compound	space group	system	theory	remark	formation energy [eV/atom]
TlYbS2	P63/mmc	-	MACE-MPA-0 (machine-learned potential)	doubtful: it relaxed to a cell whose proportions differ from the given one's by over 8%	-1.09
orthorhombic hafnium iridium nickel silicide HfIrNiSi2	Cccm, orthorhombic	-	r2SCAN	-	-0.83
rhombohedral Mn3Fe2Ni2 intermetallic	R3m, rhombohedral	-	LDA	doubtful: it includes the strain energy of another functional's geometry	0.00
orthorhombic Pd2GaPb3 intermetallic	Fmm2, orthorhombic	-	optPBE-vdW	-	-0.19
tetragonal strontium tungsten nitride Sr3W2N6	I4/mmm, tetragonal	-	PET-MAD-S 1.6 (machine-learned potential)	-	-1.11
monoclinic ordered SbSe1.5S0.5	Cm, monoclinic	-	LDA	doubtful: it includes the strain energy of another functional's geometry	-0.22
tetragonal Nb2Mn3Al intermetallic	P4/mmm, tetragonal	-	PET-OMat-S (machine-learned potential)	-	-0.17
orthorhombic lead gadolinium nickel oxide PbGd2NiO5	Immm, orthorhombic	-	PBEsol	-	-2.30
NiGe	P63/mmc	-	PBEsol	-	-0.34
Fe3Co4Sn	P4/mmm	-	AM05	doubtful: it includes the strain energy of another functional's geometry	0.01
Ta5W2	C2/m	-	MACE-MPA-0 (machine-learned potential)	-	-0.07
cubic cerium gallate	Pm-3m, cubic	-	MACE-MPA-0 (machine-learned potential)	-	-2.64
cubic tin ditelluride	Fd-3m, cubic	-	SevenNet-l3i5 (machine-learned potential)	-	-0.08
monoclinic Au2GeSe3	Cc, monoclinic	-	PBEsol	-	-0.07
triclinic C2Li2N2SSe	P1, triclinic	ordered P1 structure with 56% unlike-atom pairs	r²SCAN+SOC	doubtful: it includes the strain energy of another functional's geometry	-0.39
monoclinic HfSeTe3W	Pm, monoclinic	-	rVV10	-	-0.35
trigonal Pt6FeIr intermetallic	P-3m1, trigonal	-	PBEsol	-	-0.01
SrNb2Se6	P-31m	-	SevenNet-l3i5+D3(BJ) (machine-learned potential)	-	-0.91
rhombohedral scandium cobalt fluoride ScCoF6	R-3, rhombohedral	-	LDA	doubtful: it includes the strain energy of another functional's geometry	-3.08
HfTa2S2Se4	P3m1	-	MACE-MPA-0 (machine-learned potential)	doubtful: it includes the strain energy of another functional's geometry	-1.00
orthorhombic cesium rubidium mercury arsenide Cs2RbHg12As9	Cmmm, orthorhombic	-	GAM	doubtful: it includes the strain energy of another functional's geometry	0.31
cubic zirconium dodecaboride	Fm-3m, cubic	-	TM	-	-0.24
trigonal NbS2Se2V	P-3m1, trigonal	-	LDA	doubtful	-0.97
rhombohedral As2BiGa4N	R3m, rhombohedral	-	PBEsol	-	0.01